LaRhBN (space group P4/nmm), (001) face, 22.4 Å thin film by HSE06 -> E_vac − EF 1.75 eV
Ir2Pt intermetallic, thin film exposing the (010) face, about 12 Å thick, with rhodium in place of the outermost iridium by r2SCAN -> E_vac − EF 5.41 eV
manganese palladium sulfide (MnPdS2) (space group R-3m), (10-10) face, 5.4 Å thin film by PBEsol -> E_vac − EF 5.38 eV
BaSr2In3 intermetallic, thin film exposing the (101) face, film thickness ~8 Å, {310}-oriented with respect to the parent cubic axes, Tl in place of the outermost In by HSE06 (remark: doubtful) -> E_vac − EF 2.87 eV